* gaseous Al(CH3O)I2: PBE0-D3(BJ) electric dipole moment 1.27 D, E(HOMO) -7.78 eV, calculated frontier orbital energy gap 6.34 eV, zero-point vibrational energy 116.3 kJ/mol, molar entropy in the standard state at 298 K 399 J/(mol K)
* gaseous TaClI4: ωB97X-D3(BJ) dipole moment 0.32 D